Computed values

With r2SCAN meta-GGA, we obtain for Ga₅Eu₃ (space group Cmcm) a largest atomic magnetic moment of 6.87 μB, a magnetisation μ0M of 0.00 T, a Fermi-level spin polarization magnitude of 0.00 % and a FM stabilisation energy against the most favourable competing order of -7 meV per magnetic atom.
Calculations on Sn₇Co₂La₃ (space group Cmmm) with r2SCAN meta-GGA yield a largest atomic magnetic moment of 0.71 μB, a magnetisation μ0M of 0.05 T, a Fermi-level spin polarization magnitude of 26 % and a FM stabilisation energy against the most favourable competing order of 7 meV per magnetic atom.
With r2SCAN meta-GGA, we obtain for Ti₆ZnN₄ (space group P6₃/mmc) (remark: the magnetic order is undecided) a largest atomic magnetic moment of 0.11 μB, a magnetisation μ0M of 0.05 T, a Fermi-level spin polarization magnitude of 13 % and a FM stabilisation energy against the most favourable competing order of 2 meV per magnetic atom.
With r2SCAN meta-GGA, we obtain for IrFe₈ (space group I4/mmm) a largest atomic magnetic moment of 2.88 μB, a magnetisation μ0M of 2.39 T, a Fermi-level spin polarization magnitude of 53 % and a FM stabilisation energy against the most favourable competing order of 262 meV per magnetic atom.
Calculations on Cr₅Sr₅O₁₄ (space group R3̄m) with r2SCAN+U yield a largest atomic magnetic moment of 2.30 μB, a magnetisation μ0M of 0.00 T, a Fermi-level spin polarization magnitude of 99 % and a FM stabilisation energy against the most favourable competing order of -68 meV per magnetic atom.
With r2SCAN+U+rVV10, we obtain for FeOBr (space group Pmmn) a largest atomic magnetic moment of 3.85 μB, a magnetisation μ0M of 0.00 T and a FM stabilisation energy against the most favourable competing order of -107 meV per magnetic atom.
Calculations on Ce3Ta2N6 (space group I4/mmm) with r2SCAN meta-GGA (remark: the magnetic order is undecided) yield a largest atomic magnetic moment of 0.91 μB, a magnetisation μ0M of 0.22 T, a Fermi-level spin polarization magnitude of 59 % and a FM stabilisation energy against the most favourable competing order of 1 meV per magnetic atom.
With r2SCAN+U, we obtain for Sn₂Mn₃ZnCa₂O₁₂ (space group P4₂/n) a largest atomic magnetic moment of 4.09 μB, a magnetisation μ0M of 0.59 T and a FM stabilisation energy against the most favourable competing order of 6.5 meV per magnetic atom.